DFT results

Crystal; Case; Theory; Remark; Ground-state Bader charge of Ru [e]; Bader charge of Ru with the core hole (hole charge included) [e]
bare Ru(0001) surface; "surface Ru atom (bonded to 9 Ru, and to C and S of the adsorbate; 0.2 Å above the adsorbate-free surface's top heavy atom) beside reacted thiophene (rearranged), adsorbed at a surface density of 0.99 × 10¹⁴ per cm²"; r²SCAN on r²SCAN+rVV10 geometries; other products may be lower; 0.19; -0.13